First-principles data

transition-state theory on rev-vdW-DF2//r2SCAN+rVV10 gives tricarbonyl(trimethylenemethane)ruthenium adsorbed on a full inhibitor layer of diethyl sulfide (bound by Et2S → C4H9S* + ½ H2; 2.7 per nm²), less one molecule per cell, on clean (111) facet of Cu (1.48 nm² supercell, gas pressure 10 Pa) (remark: not checked against measurements; the inhibitors move aside, over an unknown barrier; with estimated vibrations) a log10 θeq of the intact molecule at 250 °C, neglecting reactions of -11.7.
HSE06-D3(BJ)//r2SCAN+rVV10 predicts that the reaction O-H* + HfCl4 → O-HfCl3* + HCl at a full inhibitor layer of 3-hexyne (bound by hexyne + H* → C6H11*; 2.8 per nm²) on wurtzite CoO(0001) with 5.7 bridging OH per nm² (a model of cobalt's native oxide) (1.40 nm² cell) (remark: not checked against measurements; from a constrained structure, not a true saddle; the true top may be higher) has a ΔETS (vs. separated reactants) of 0.38 eV, an Ea from the adsorbed state of 0.82 eV and a ΔETS = ETS(with inhibitor) − ETS(without inhibitor), best site on each surface of 3.09 eV.
transition-state theory on r2SCAN+rVV10 gives the reaction [C6H6N]* + W(CO)6 → [C6H6N]W(CO)5* + CO at a full inhibitor layer of aniline (bound by aniline → C6H6N* + ½ H2; 4.5 per nm²) on bare TiN(100) (1.78 nm² cell, gas at 10 Pa) (remark: not checked against measurements; from a constrained structure, not a true saddle; its electronic state is in doubt; with estimated vibrations) a log10 of the first-order rate constant for reaction of the adsorbed species, in s⁻¹, at 250 °C of -40.6.
r2SCAN+rVV10 predicts that the reaction CoCp2 → C10H9Co* + H* (by C-H scission; CoCp2 = bis(cyclopentadienyl)cobalt) at a full inhibitor layer of acetic acid (bound by AcOH → C2H3O2* + ½ H2; 7.6 per nm²), less one molecule per cell, on clean (0001) facet of Ru (1.57 nm² of surface per supercell) (remark: not checked against measurements) has a ΔETS (vs. separated reactants) of 1.52 eV, an Ea from the adsorbed state of 1.96 eV, a ΔETS = ETS(with inhibitor) − ETS(without inhibitor), best site on each surface of 3.13 eV and a ΔE, separated reactants → adsorbed products of 1.38 eV.